Computed values

We ran HSE on Co on Ti's site in anatase TiO2 [I41/amd] (charge +2, spin 3/2, about C1 symmetry) (remark: a lower, rearranged state exists) and found that its spin population summed over all Co atoms is 0.96 electrons, its spin population summed over all O atoms is 2.10 electrons and its spin population summed over all Ti atoms is -0.06 electrons. When Co on Zr's site in monoclinic ZrO2 [P21/c] (charge -2, spin 3/2, about C1 symmetry) is calculated with HSE, the spin population summed over all Co atoms is 2.77 electrons, the spin population summed over all O atoms is 0.21 electrons and the spin population summed over all Zr atoms is 0.02 electrons. When a substitutional Co dopant (CoGe) in diamond-cubic germanium [#227] (at the measured lattice, charge 0, spin 1/2, about C3v symmetry) is calculated with HSE (remark: may be spin-contaminated), the spin population summed over all Co atoms is 2.16 electrons and the spin population summed over all Ge atoms is -1.16 electrons.